With DFT (r2SCAN), we obtain for interstitial iron in cubic diamond (C) (charge +1, 1 unpaired electron) a Fe–C distance (9th to 10th nearest C atoms) of 2.04 angstrom and a Fe–C stretching force constant for the 9th to 10th nearest C atoms of 8.4 eV/Å².
With DFT (PBEsol), we obtain for iron incorporated on the silicon sublattice in beta-SiC (neutral) (remark: from a small supercell, whose images affect the defect strongly) a Fe–C distance to the 4 nearest C neighbors of 1.88 angstrom and a spring constant along the Fe–C axis for each of the 4 nearest C atoms of 9.5 eV/Å².